Computed values

trigonal KTlHfF6 (space group P312)
functional: DFT-HSE06
theoretical VBM–CBM gap: 6.09 eV

cubic perovskite KZnF3, -1.5% biaxial strain parallel to (001)
functional: GW (G0W0@r2SCAN)
theoretical VBM–CBM gap: 7.92 eV

rutile GeO2, uniaxially strained by -1% along [110]
functional: B3LYP
theoretical VBM–CBM gap: 4.03 eV
experiment: unstrained GeO2 (rutile, P42/mnm): band gap = 4.68 eV

triclinic Al4S2TeSe3 (space group P1)
functional: SCAN+rVV10
theoretical VBM–CBM gap: 2.64 eV